(ethylcyclopentadienyl)(pyrrolyl)ruthenium adsorbed on a full inhibitor layer of aniline (bound by aniline → C6H6N* + ½ H2; 4.5 per nm²) on bare TiN(100) (1.78 nm² cell, gas at 10 Pa) was studied in transition-state theory on optB88-vdW//r2SCAN+rVV10 (remark: not checked against measurements; its electronic state is in doubt; with estimated vibrations), where its common logarithm of the fraction of sites occupied by the intact molecule at equilibrium at 250 °C, disregarding reactions equals -7.6. Within transition-state theory on r2SCAN+rVV10, MoF6 adsorbed on bare amorphous HfO2 (1.19 nm² cell, gas at 10 Pa) (remark: a lower, reacted state exists; includes a rearrangement of the surface; one patch of a glass that a learned potential made) is found to have a common logarithm of the fraction of sites occupied by the intact molecule at equilibrium at 250 °C, disregarding reactions of 0.0. (cyclopentadienyl)trimethoxohafnium adsorbed on a full inhibitor layer of aniline (bound by aniline → C6H6N* + ½ H2; 5.4 per nm²), less one molecule per cell, on pristine Cu(111) (in-plane cell area 1.48 nm², pressure of the gas 10 Pa) was studied in transition-state theory on r2SCAN+rVV10 (remark: not checked against measurements; with estimated vibrations), where its common logarithm of the fraction of sites occupied by the intact molecule at equilibrium at 250 °C, disregarding reactions equals -9.3. Within transition-state theory on r2SCAN+rVV10, MoCl5 adsorbed on a full inhibitor layer of (dimethylamino)dimethyl(octyl)silane (bound by SiMe2(nOct)(NMe2) + H* → SiC10H23* + C2H7N; 2.8 per nm²), less one molecule per cell, on amorphous SiO2 with 4.1 OH per nm² (1.45 nm² cell, gas at 10 Pa) (remark: not checked against measurements; a better pose may have been missed; one patch of a glass that a learned potential made; the reference layer relaxed to a lower form; the slab has a lower form; with estimated vibrations) is found to have a common logarithm of the fraction of sites occupied by the intact molecule at equilibrium at 400 °C, disregarding reactions of -8.6. Within transition-state theory on rev-vdW-DF2//r2SCAN+rVV10, tricarbonyl(trimethylenemethane)ruthenium adsorbed on a full inhibitor layer of butanoic acid (bound by nPrCOOH → C4H7O2* + ½ H2; 6.3 per nm²), less one molecule per cell, on pristine Ru(0001) (in-plane cell area 1.57 nm², pressure of the gas 10 Pa) (remark: not checked against measurements; with estimated vibrations) is found to have a common logarithm of the fraction of sites occupied by the intact molecule at equilibrium at 250 °C, disregarding reactions of -11.7. Within transition-state theory on rev-vdW-DF2//r2SCAN+rVV10, HfI4 adsorbed on a full inhibitor layer of aniline (bound by aniline → C6H6N* + ½ H2; 2.7 per nm²) on bare W(110) (1.48 nm² cell, gas at 10 Pa) (remark: not checked against measurements; with estimated vibrations) is found to have a common logarithm of the fraction of sites occupied by the intact molecule at equilibrium at 250 °C, disregarding reactions of -8.2. GaCl3 adsorbed on a full inhibitor layer of aniline (bound by aniline + OH* → C6H6N* + H2O; 4.5 per nm²) on amorphous Al₂O₃ surface with an OH density of 7.2 nm⁻² (in-plane cell area 1.11 nm², pressure of the gas 10 Pa) was studied in transition-state theory on optB88-vdW//r2SCAN+rVV10 (remark: not checked against measurements; one patch of a glass that a learned potential made; the slab has a lower form; with estimated vibrations), where its common logarithm of the fraction of sites occupied by the intact molecule at equilibrium at 250 °C, disregarding reactions equals -9.5.